DFT results

| formula | case | method | Se-Se distance [Å] |
|---|---|---|---|
| gaseous Se2⁻ | doublet, anion of: diselenium | ωB97X-D3(BJ) | 2.254 |